Simulation summary

We ran DFT-PBE on W₃RuCN₃ (P3m1) (remark: doubtful: it includes the strain energy of another functional's geometry) and found that its formation energy from the elements is 0.04 eV per atom.
When NbV6Ru6B8 (P6/m) is calculated with DFT-PBE, the formation energy from the elements is -0.59 eV per atom.
We ran SevenNet-l3i5 (machine-learned potential) on CrH2 (Fm-3m) (remark: not the ground state) and found that its formation energy from the elements is 0.05 eV per atom.
We ran r²SCAN+D3(BJ)-ATM on HZO (Cmmm) and found that its formation energy from the elements is -3.75 eV per atom.
We ran DFT-PBEsol on Bi2TaNbO8 (Pm) and found that its formation energy from the elements is -2.05 eV per atom.
We ran PET-OMat-S (machine-learned potential) on NiCu₂AuSn₂ (I4mm) and found that its formation energy from the elements is -0.09 eV per atom.
When Fe2Ge3 (P-4c2) is calculated with DFT-r2SCAN, the formation energy from the elements is 0.13 eV per atom.
When Cs₂AuPI₆ (P4/mmm) is calculated with PET-OMAD-S (machine-learned potential), the formation energy from the elements is -0.79 eV per atom.
We ran DFT-PBEsol on Ti₄PtZn (C2/m) and found that its formation energy from the elements is -0.45 eV per atom.
We ran SevenNet-l3i5 (machine-learned potential) on WNbAl₁₀ (P312) and found that its formation energy from the elements is -0.21 eV per atom.
We ran WC on rock-salt RbBr (Fm-3m) and found that its formation energy from the elements is -1.86 eV per atom. In experiments on RbBr (Fm-3m), the formation enthalpy is -389 kJ/mol (298 K).
When LaYPt₄Si₄ (Cmmm) is calculated with SCAN (remark: doubtful: it includes the strain energy of another functional's geometry), the formation energy from the elements is -1.27 eV per atom.
We ran DFT-PBE on Cu6SnSb (Pmm2) and found that its formation energy from the elements is 0.03 eV per atom.
We ran DFT-r2SCAN on Pb3CdS4 (Pmmm) and found that its formation energy from the elements is -0.66 eV per atom.
When HfSi₅N₈ (R-3m) is calculated with DFT-r2SCAN, the formation energy from the elements is -1.02 eV per atom.
When Li₃SrScTe₄ (P-43m) is calculated with SevenNet-0+D3(BJ) (machine-learned potential), the formation energy from the elements is -0.95 eV per atom.
When AlInN₂ (R-3m) is calculated with DFT-PBE, the formation energy from the elements is -0.28 eV per atom.
When Ga₅AlAs₆ (Pmm2) is calculated with LAK (remark: doubtful: it includes the strain energy of another functional's geometry), the formation energy from the elements is -0.49 eV per atom.
When Cs₃NbAl₂C₃ (P-62m) is calculated with DFT-PBEsol (remark: doubtful: it includes the strain energy of another functional's geometry), the formation energy from the elements is 0.53 eV per atom.
We ran PET-OMat-S (machine-learned potential) on InGaN₂ (R-3m) and found that its formation energy from the elements is 0.16 eV per atom.
When MgLaAlO₄ (I4mm) is calculated with DFT-PBE (remark: doubtful: it includes the strain energy of another functional's geometry), the formation energy from the elements is -2.30 eV per atom.
We ran DFT-PBEsol on SrCaPt₃O₈ (R3m) (remark: doubtful: it includes the strain energy of another functional's geometry) and found that its formation energy from the elements is -1.45 eV per atom.
When Zn₂SSe (P3m1) is calculated with DFT-PBEsol, the formation energy from the elements is -0.72 eV per atom.
We ran DFT (LDA) on Al₄Br₇ (R-3m) and found that its formation energy from the elements is -1.00 eV per atom.
We ran PET-OMat-S (machine-learned potential) on Ni₂Zn₂SbAs (P4mm) and found that its formation energy from the elements is -0.11 eV per atom.
When MnNiTe2 (R-3m) is calculated with DFT-PBE (remark: doubtful: it includes the strain energy of another functional's geometry), the formation energy from the elements is 0.00 eV per atom.
When ScB₃N₄ (Imm2) is calculated with DFT (LDA) (remark: doubtful: it includes the strain energy of another functional's geometry), the formation energy from the elements is -0.92 eV per atom.
We ran optB88-vdW on La₂ZnSiO₆ (P4/mmm) (remark: doubtful: it includes the strain energy of another functional's geometry) and found that its formation energy from the elements is -3.18 eV per atom.
When HfSi₂O₆ (C222) is calculated with DFT-r2SCAN (remark: doubtful: it includes the strain energy of another functional's geometry), the formation energy from the elements is -3.21 eV per atom.
We ran DFT (LDA) on PbSrZr₂O₆ (P4/mmm) and found that its formation energy from the elements is -3.22 eV per atom.
We ran MACE-MPA-0 (machine-learned potential) on HgCuTa₂O₆ (R32) and found that its formation energy from the elements is -2.02 eV per atom.
We ran DFT-PBEsol on SnHgSTe (R3m) (remark: doubtful: it includes the strain energy of another functional's geometry) and found that its formation energy from the elements is -0.07 eV per atom.